First-principles data

Within DFT-HSE06, AuAsSe (Pca2_1) is found to have a theoretical band gap of 0.72 eV.
Within DFT-r2SCAN, TiTa2Cr (P4/mmm) is found to have an average volume of titanium atoms by Bader partitioning of 11.7 Å^3, an average volume of tantalum atoms by Bader partitioning of 19.7 Å^3 and an average volume of chromium atoms by Bader partitioning of 13.5 Å^3.
the Ba-In-Bi compound BaInBi4 (F-43m) was studied in r²SCAN+rVV10, where its shortest Bi–Bi bond length equals 3.28 Å, its dNN(In–Bi) equals 3.89 Å and its dNN(Ba–Bi) equals 3.90 Å.
Rb2YPuO6 (rubidium yttrium plutonium oxide) (Fm-3m) was studied in r²SCAN shifted to the HSE06 gap, where its optical absorption edge at 10 μm⁻¹ (direct transitions only) equals 3.13 eV, its α_direct at λ = 589 nm equals 0.00 per μm and its theoretical maximum power conversion efficiency of a 0.5 μm thick solar cell from direct absorption equals 3.3 %.
Within DFT-HSE06, BaMgTiF7 (barium magnesium titanium fluoride) (P2_1/c) is found to have a max. abs. magnetic moment per Ti atom (within atomic spheres) of 0.70 μB.
the Y-Pt-In compound Y2Pt2In (Cmmm) was studied in DFT-r2SCAN, where its Fermi-level DOS projected onto Y 4d orbitals (per eV per Y atom) equals 0.56, its Fermi-level DOS projected onto Pt 5d orbitals (per eV per Pt atom) equals 0.15, its Fermi-level DOS projected onto In 5s orbitals (per eV per In atom) equals 0.026 and its Fermi-level DOS projected onto In 5p orbitals (per eV per In atom) equals 0.51.
Within DFT-r2SCAN, the Au-Ga-Sn compound Au4GaSn5 (Immm) is found to have an Im ε_inter at ħω = 3 eV of 9.4 and an Im ε_inter at ħω = 5 eV of 4.0.
SrGe3Se4 (Pm) was studied in r²SCAN+rVV10, where its elastic constant C44 equals 26.6 GPa, its elastic constant C55 equals 16.8 GPa, its elastic constant C66 equals 41.6 GPa, its elastic constant C15 equals -4.4 GPa, its elastic constant C25 equals 4.3 GPa and its elastic constant C35 equals 1.3 GPa.